Computed values

Formula & System & Method & Remark & O 1s core-level binding energy (CLBE, from the surface's pre-adsorption vacuum level, aligned to one measured peak) [eV] & Binding energy offset of the oxygen 1s photoemission peak from the substrate's own peak [eV] \\
\hline
dehydrated amorphous SiO2 with strained, exposed Si sites and 1.4 free OH/nm² & surface O atom (bonded to H and Si; donating an H bond to O; 2.5 Å below the adsorbate-free surface's top heavy atom) beside reacted acetic acid (split into C2H3O2 (on Si) and H (on O)), coverage 0.69 × 10¹⁴ cm⁻² & HSE06 ΔSCF on r2SCAN+rVV10 geometries & its lab check passed, but had no case like this; one small patch, and a learned potential made the glass; the surface is metastable, as it has a lower form; other products may be lower & 537.82 & -0.34 \\
hydroxylated monoclinic HfO2(-111) surface (2.3 terminal OH/nm², 2.3 bridging OH/nm²) & O atom (in ClHHfO; bonded to H and Hf, and to Hf of the surface) of the adsorbed product of the step (O)2HfCl2* + H2O → (O)2HfCl(OH)* + HCl (earlier: HfCl4 binds at O-H and loses Cl as HCl, then the grafted group loses Cl as HCl to another O-H), coverage 0.76 × 10¹⁴ cm⁻² & PBEsol ΔSCF on r2SCAN+rVV10 geometries & its lab check passed, but had no case like this; the product may have lower forms & 537.39 & 2.04 \\